LAK on r²SCAN geometries predicts that an In atom (neighbours O at 2.14, 2.15, 2.19, 2.20, 2.25 and 2.32 Å; nearest metal In at 3.27 Å; 2.37 Å from the defect) at interstitial H (charge +1; as a hydroxyl; nearest metals Zn at 2.3 Å, In at 2.4 Å, In at 2.4 Å, In at 2.6 Å and In at 3.7 Å) in a-In-Zn-O (cation ratio In:Zn = 5:1) (remark: such values missed their lab check, which had only other elements; a learned potential made the glass) has an indium-115 quadrupolar coupling C_Q of 122 MHz and an EFG asymmetry parameter η of 0.56.
HSE06 on r²SCAN geometries predicts that an In atom (bonded to 6 O; to 5 O without the defect; 2.72 Å from the defect) at interstitial H (charge -1; as a hydroxyl; nearest metals Zn at 2.4 Å, In at 2.6 Å, In at 2.7 Å, In at 3.0 Å and In at 3.3 Å) in a-In–Ga–Zn–O with cation ratio In:Ga:Zn = 4:1:1 (remark: such values missed their lab check, which had only other elements; a learned potential made the glass; metals trap two of the electrons, and in HSE06 such forms are almost never as stable as charge +1; includes a lasting rearrangement of the glass) has an indium-115 quadrupolar coupling C_Q of -122 MHz.
LAK on r²SCAN geometries gives an In atom (bonded to 6 O; to 7 O without the defect; 2.37 Å from the defect) at an O vacancy with one H 3.4 Å away (charge -1; as H on metal; the missing O was bonded to 3 In and 1 Zn; the metals nearest to the vacant site are Ga at 1.6 Å, In at 1.7 Å, In at 2.4 Å, Zn at 3.0 Å and In at 3.6 Å) in a-In–Ga–Zn–O with cation ratio In:Ga:Zn = 2:1:1 (remark: such values missed their lab check, which had only other elements; a learned potential made the glass; metals trap two of the electrons, and in HSE06 such forms are almost never as stable as charge +1) an indium-115 quadrupolar coupling C_Q of 175 MHz.
r2SCAN meta-GGA predicts that an In atom (bonded to 6 O at 2.10 to 2.38 Å) in amorphous In2O3 (defect-free, quenched sample 6) (remark: such values missed their lab check, which had only other elements; a learned potential made the glass) has an indium-115 quadrupolar coupling C_Q of -223 MHz and an EFG asymmetry parameter η of 0.88.
r2SCAN meta-GGA gives an In atom (bonded to 5 O; to 6 O without the defect; 2.44 Å from the defect) at an O vacancy (charge 0; the missing O was bonded to 1 In, 1 Ga and 2 Zn; nearest metals Ga at 1.3 Å, Zn at 1.8 Å, Zn at 1.9 Å, In at 2.4 Å and In at 3.3 Å) in a-In–Ga–Zn–O with cation ratio In:Ga:Zn = 2:3:1 (remark: such values missed their lab check, which had only other elements; a learned potential made the glass; the sign means little, as η is near 1) an indium-115 quadrupolar coupling C_Q of -345 MHz and an EFG asymmetry parameter η of 0.94.
r2SCAN meta-GGA gives an In atom (bonded to 5 O; 3.61 Å from the defect) at an O vacancy holding one H (charge -1; as H on metal; the missing O was bonded to 1 In and 2 Ga; nearest metals Ga at 1.7 Å, In at 1.8 Å, Ga at 2.2 Å, Ga at 3.2 Å and Ga at 3.3 Å) in amorphous In-Ga oxide (In:Ga = 1:5) (remark: such values missed their lab check, which had only other elements; a learned potential made the glass; metals trap two of the electrons, and in HSE06 such forms are almost never as stable as charge +1) an indium-115 quadrupolar coupling C_Q of 116 MHz and an EFG asymmetry parameter η of 0.88.
LAK on r²SCAN geometries predicts that an In atom (with a share of the trapped electrons; neighbours O at 2.17, 2.26, 2.27 and 2.43 Å; nearest metal Zn at 2.80 Å; 1.64 Å from the defect) at an O vacancy (charge 0; the missing O was bonded to 1 In and 2 Zn; nearest metals Zn at 1.6 Å, In at 1.6 Å, Zn at 1.9 Å, Ga at 3.4 Å and Ga at 3.6 Å) in a-In–Ga–Zn–O with cation ratio In:Ga:Zn = 1:2:1 (remark: such values missed their lab check, which had only other elements; a learned potential made the glass) has an indium-115 quadrupolar coupling C_Q of -270 MHz and an EFG asymmetry parameter η of 0.80.
LAK on r²SCAN geometries predicts that an In atom (bonded to 5 O; 2.85 Å from the defect) at interstitial H (charge -1; as H on metal; nearest metals Zn at 1.8 Å, In at 1.9 Å, In at 2.9 Å, In at 3.3 Å and In at 3.4 Å) in amorphous In-Ga-Zn oxide (In:Ga:Zn = 10:1:1) (remark: such values missed their lab check, which had only other elements; a learned potential made the glass; the structure isn't a minimum in HSE06; usually not the lowest form at this charge) has an indium-115 quadrupolar coupling C_Q of -170 MHz.
LAK on r²SCAN geometries gives an In atom (bonded to 6 O; 3.69 Å from the defect) at an O vacancy with one H 2.6 Å away (charge -1; as H on metal; the missing O was bonded to 1 In, 1 Ga and 1 Zn; the metals nearest to the vacant site are In at 1.5 Å, Ga at 1.6 Å, Ga at 2.6 Å, Ga at 3.5 Å and Ga at 3.6 Å) in amorphous InGaZnO4 (remark: such values missed their lab check, which had only other elements; a learned potential made the glass; the structure isn't a minimum in HSE06; metals trap two of the electrons, and in HSE06 such forms are almost never as stable as charge +1) an indium-115 quadrupolar coupling C_Q of -107 MHz.
HSE06 on r²SCAN geometries predicts that an In atom (with a share of the trapped electrons; neighbours O at 2.13, 2.27, 2.31, 2.46 and 2.53 Å; nearest metal Ga at 2.64 Å; 1.68 Å from the defect) at an O vacancy (charge 0; the missing O was bonded to 2 In and 1 Ga; nearest metals Ga at 1.6 Å, In at 1.7 Å, In at 2.7 Å, In at 2.9 Å and Ga at 3.4 Å) in a-In-Ga-O (cation ratio In:Ga = 1:2) (remark: such values missed their lab check, which had only other elements; a learned potential made the glass) has an indium-115 quadrupolar coupling C_Q of -414 MHz and an EFG asymmetry parameter η of 0.54.
r2SCAN meta-GGA gives an In atom (bonded to 5 O; 3.69 Å from the defect) at an O vacancy with one H 4.0 Å away (charge -1; as H on metal; the missing O was bonded to 2 In and 2 Zn; the metals nearest to the vacant site are Ga at 1.6 Å, In at 1.6 Å, Zn at 2.1 Å, Ga at 3.2 Å and Zn at 3.4 Å) in a-In–Ga–Zn–O with cation ratio In:Ga:Zn = 3:1:1 (remark: such values missed their lab check, which had only other elements; a learned potential made the glass; it may ionize in a larger cell; metals trap two of the electrons, and in HSE06 such forms are almost never as stable as charge +1) an indium-115 quadrupolar coupling C_Q of -231 MHz and an EFG asymmetry parameter η of 0.62.
LAK on r²SCAN geometries gives an In atom (bonded to 4 O; to 5 O without the defect; 2.15 Å from the defect) at an O vacancy with one H 3.0 Å away (charge +1; as H on metal; the missing O was bonded to 2 In and 2 Ga; the metals nearest to the vacant site are In at 2.2 Å, Ga at 2.4 Å, Ga at 2.4 Å, In at 2.8 Å and Ga at 3.4 Å) in amorphous In-Ga oxide (In:Ga = 1:1) (remark: such values missed their lab check, which had only other elements; a learned potential made the glass) an indium-115 quadrupolar coupling C_Q of -137 MHz.
r2SCAN meta-GGA gives an In atom (bonded to 4 O; 3.06 Å from the defect) at an O vacancy (charge +2; the missing O was bonded to 2 In and 1 Ga; nearest metals Ga at 2.1 Å, In at 2.5 Å, In at 2.7 Å, In at 3.1 Å and In at 3.2 Å) in a-In-Ga-O (cation ratio In:Ga = 3:1) (remark: such values missed their lab check, which had only other elements; a learned potential made the glass) an indium-115 quadrupolar coupling C_Q of -226 MHz and an EFG asymmetry parameter η of 0.27.
HSE06 on r²SCAN geometries predicts that an In atom (bonded to 6 O; to 5 O without the defect; 3.18 Å from the defect) at an O vacancy (charge +2; the missing O was bonded to 4 In; nearest metals In at 2.1 Å, In at 2.2 Å, In at 2.4 Å, In at 2.7 Å and In at 3.2 Å) in a-In-Ga-O (cation ratio In:Ga = 2:1) (remark: such values missed their lab check, which had only other elements; a learned potential made the glass) has an indium-115 quadrupolar coupling C_Q of -178 MHz.
r2SCAN meta-GGA predicts that an In atom (bonded to 5 O; 3.42 Å from the defect) at an O vacancy (charge +2; the missing O was bonded to 2 In and 2 Zn; nearest metals Zn at 2.1 Å, Zn at 2.5 Å, In at 2.5 Å, Zn at 2.9 Å and In at 2.9 Å) in amorphous In-Zn oxide (In:Zn = 1:3) (remark: such values missed their lab check, which had only other elements; a learned potential made the glass; includes a lasting rearrangement of the glass; the sign means little, as η is near 1) has an indium-115 quadrupolar coupling C_Q of 217 MHz and an EFG asymmetry parameter η of 0.93.
HSE06 on r²SCAN geometries predicts that an In atom (bonded to 6 O; 3.79 Å from the defect) at an O vacancy holding one H (charge +1; as H on metal; the missing O was bonded to 4 In; nearest metals In at 1.9 Å, In at 2.1 Å, In at 2.4 Å, In at 2.6 Å and In at 3.3 Å) in a-In-Zn-O (cation ratio In:Zn = 2:1) (remark: such values missed their lab check, which had only other elements; a learned potential made the glass) has an indium-115 quadrupolar coupling C_Q of 215 MHz.
HSE06 on r²SCAN geometries predicts that an In atom (bonded to 5 O; 3.91 Å from the defect) at an O vacancy holding two H (charge 0; as two H on metals; the missing O was bonded to 1 In, 1 Ga and 1 Zn; nearest metals Ga at 1.8 Å, Zn at 1.9 Å, In at 2.2 Å, Ga at 3.2 Å and Ga at 3.5 Å) in a-In–Ga–Zn–O with cation ratio In:Ga:Zn = 3:2:1 (remark: such values missed their lab check, which had only other elements; a learned potential made the glass) has an indium-115 quadrupolar coupling C_Q of -162 MHz.
LAK on r²SCAN geometries gives an In atom (neighbours O at 2.10, 2.11, 2.12, 2.15 and 2.17 Å; nearest metal Zn at 3.09 Å; 2.48 Å from the defect) at an O vacancy (charge +2; the missing O was bonded to 3 In and 1 Zn; nearest metals In at 2.0 Å, Zn at 2.2 Å, In at 2.4 Å, In at 2.5 Å and In at 3.5 Å) in a-In-Zn-O (cation ratio In:Zn = 1:1) (remark: such values missed their lab check, which had only other elements; a learned potential made the glass) an indium-115 quadrupolar coupling C_Q of 170 MHz and an EFG asymmetry parameter η of 0.65.
HSE06 on r²SCAN geometries gives an In atom (bonded to 6 O at 2.10 to 2.46 Å) in a-In–Ga–Zn–O with cation ratio In:Ga:Zn = 1:1:4 (quenched, defect-free, sample ID 5) (remark: such values missed their lab check, which had only other elements; a learned potential made the glass) an indium-115 quadrupolar coupling C_Q of 215 MHz.
HSE06 on r²SCAN geometries predicts that an In atom (bonded to 5 O; 2.61 Å from the defect) at interstitial H (charge +1; as a hydroxyl; nearest metals Zn at 2.2 Å, In at 2.5 Å, Zn at 2.5 Å, In at 2.5 Å and In at 2.6 Å) in a-In–Ga–Zn–O with cation ratio In:Ga:Zn = 5:1:6 (remark: such values missed their lab check, which had only other elements; a learned potential made the glass; the sign means little, as η is near 1) has an indium-115 quadrupolar coupling C_Q of -190 MHz.
r2SCAN meta-GGA predicts that an In atom (bonded to 5 O; 3.32 Å from the defect) at an O vacancy holding one H (charge +1; as H on metal; the missing O was bonded to 3 In and 1 Zn; nearest metals In at 2.2 Å, In at 2.5 Å, Zn at 2.5 Å, In at 2.5 Å and In at 3.0 Å) in a-In–Ga–Zn–O with cation ratio In:Ga:Zn = 1:3:6 (remark: such values missed their lab check, which had only other elements; a learned potential made the glass) has an indium-115 quadrupolar coupling C_Q of -141 MHz and an EFG asymmetry parameter η of 0.13.
r2SCAN meta-GGA gives an In atom (with a share of the trapped electrons; neighbours O at 2.08, 2.09 and 2.15 Å; nearest metal In at 2.66 Å; 3.97 Å from the defect) at interstitial H (charge -1; as a hydroxyl; nearest metals Zn at 2.4 Å, Zn at 2.5 Å, In at 2.9 Å, Zn at 3.0 Å and In at 3.1 Å) in a-In-Zn-O (cation ratio In:Zn = 1:2) (remark: such values missed their lab check, which had only other elements; a learned potential made the glass; it may ionize in a larger cell; metals trap two of the electrons, and in HSE06 such forms are almost never as stable as charge +1; includes a lasting rearrangement of the glass) an indium-115 quadrupolar coupling C_Q of -260 MHz and an EFG asymmetry parameter η of 0.68.
LAK on r²SCAN geometries predicts that an In atom (bonded to 5 O; 3.96 Å from the defect) at an O vacancy (charge +2; the missing O was bonded to 3 Ga; nearest metals Ga at 1.7 Å, Ga at 2.3 Å, Ga at 2.3 Å, Ga at 3.4 Å and Ga at 3.6 Å) in amorphous In-Ga-Zn oxide (In:Ga:Zn = 1:4:1) (remark: such values missed their lab check, which had only other elements; a learned potential made the glass) has an indium-115 quadrupolar coupling C_Q of 203 MHz.
r2SCAN meta-GGA predicts that an In atom (bonded to 6 O; 3.60 Å from the defect) at interstitial H (charge -1; as a hydroxyl; nearest metals In at 2.5 Å, In at 2.6 Å, In at 2.6 Å, Ga at 2.7 Å and Zn at 3.0 Å) in a-In–Ga–Zn–O with cation ratio In:Ga:Zn = 5:1:3 (remark: such values missed their lab check, which had only other elements; a learned potential made the glass; it may ionize in a larger cell; metals trap two of the electrons, and in HSE06 such forms are almost never as stable as charge +1) has an indium-115 quadrupolar coupling C_Q of -267 MHz and an EFG asymmetry parameter η of 0.47.